DFT results

crystal	space group	system	theory	remark	highest phonon wavenumber at q = 0 (without LO–TO splitting) [1/cm]	experiment
VO2 (vanadium dioxide)	Fm-3m	-	r2SCAN meta-GGA	without LO-TO splitting	576	VO2 (low-temperature phase, P21/c): highest zone-centre phonon = 710 cm⁻¹ (infrared-active, E perpendicular to a_m, infrared spectroscopy)
Cu4Zn2Si2Se5S3	P1	+4.5% shear strain between [001] and [100]	r2SCAN meta-GGA	without LO-TO splitting	478	-
PdPt	C2/m	-	PET-MAD-S 1.6 (machine-learned potential)	without LO-TO splitting	206	-
In6NP2As3	P3m1	-2% biaxial strain in the (0001) plane	DFT (PBEsol)	without LO-TO splitting	493	-
Mg2Pb2SnS5	R3m	-1.2% uniaxial strain along [0001]	DFT (PBEsol)	without LO-TO splitting	314	-
SnGeO4	Cmmm	-	SevenNet-0 (machine-learned potential)	without LO-TO splitting	757	-
PtBiTe	Pmn2_1	-	HSE06 hybrid DFT	without LO-TO splitting	165	-
MgScIrCu	F-43m	-	DFT (PBEsol)	without LO-TO splitting	303	-